compound  symmetry  method  remark  magnetization M [μB per atom]
CsCl-type VMn  -  r2SCAN  -  0.11
Tm₂OsTe  P6₃/mmc, #194  PBEsol  4f moments left out  0.00
Sr2Ge2Si  Fmmm  r2SCAN  -  0.00
Nb₅Co₄Ge  P4/mmm, #123  r2SCAN  -  0.00
Mg₂MnRuN₄  I4̄m2, #119  r2SCAN  -  0.12
Cs₂HgPb  I4̄2d, #122  r2SCAN  -  0.00
Mn₇Ge₃  Cmcm, #63  r²SCAN+rVV10  -  0.00
Mn₂Fe₂Co  R3m, #160  r2SCAN  -  2.88